DFT results

* 4H-SiC (P63mc), interstitial Ta (Ta_i), total spin moment of 1 μB in the 0 charge state and 0 μB in the -1 charge state: DD-r2SCAN acceptor level (-/0) above E_v 2.95 eV, acceptor level (-/0) below E_c 0.56 eV
* Cr adatom on free-standing monolayer h-BN: r2SCAN+rVV10 (remark: the electrons may not be bound; such values missed their lab check) acceptor level (-/0) above E_v 5.26 eV, (0/-1) charge transition level relative to the vacuum level -0.78 eV
* free-standing 2H-WS2 ML with Ti at one W site and an H atom adsorbed beside it: dielectric-dependent range-separated hybrid r2SCAN (remark: the same atoms are lower as another defect; such values missed their lab check) acceptor level (-/0) above E_v 1.18 eV, acceptor level (-/0) below E_c 1.75 eV, (0/-1) charge transition level relative to the vacuum level -5.25 eV
* m-HfO2, Sr-H pair (Sr_Hf–H_i), total spin moment of 1 μB in the -2 charge state and 0 μB in the -3 charge state: r2SCAN meta-GGA (remark: one charge is never the lowest (negative U); the pair isn't bound at some charges; this method missed its lab check) triple acceptor level (3-/2-) above E_v 2.10 eV, triple acceptor level (3-/2-) below E_c 2.48 eV
* ordered Hf0.5Zr0.5O2 (Pc), W on the Hf site (WHf), total spin moment of 1 μB in the -5 charge state and 0 μB in the -6 charge state: HSE06 hybrid DFT (remark: one charge is never the lowest (negative U); the same atoms are lower as another defect; an unsure charge correction; the host itself traps this carrier about as well) transition level (6-/5-) above E_v 5.46 eV, transition level (6-/5-) below E_c 0.16 eV
* B_ad on free-standing ML 2H-MoS2: dielectric-dependent range-separated hybrid r2SCAN (remark: a charge is only barely stable; such values missed their lab check) double donor level (+/2+) above E_v 0.04 eV, double donor level (+/2+) below E_c 2.71 eV, (+2/+1) charge transition level relative to the vacuum level -6.62 eV
* alpha-Ga2O3, Fe on the Ga site (FeGa): DD-RSH-CAM (remark: less sure for a partly filled d or f shell; the host's gap may be too wide; this method missed its lab check) acceptor level (-/0) above E_v 5.11 eV, acceptor level (-/0) below E_c 0.79 eV; vs experimental value: Ga2O3 (β, C2/m): defect level below the conduction band 0.8 eV (single crystal, for Fe, acceptor, Fe on Ga site, E2 electron trap, approximate), defect level below the conduction band 860 meV (for Fe, deep acceptor, temperature-dependent Hall effect)
* zinc-blende SiGe (F-43m), interstitial C, an ordered alloy, net spin 1 μB at charge +1 and 0 μB at charge 0: DD-r2SCAN donor level (0/+) above E_v 0.27 eV, donor level (0/+) below E_c 0.82 eV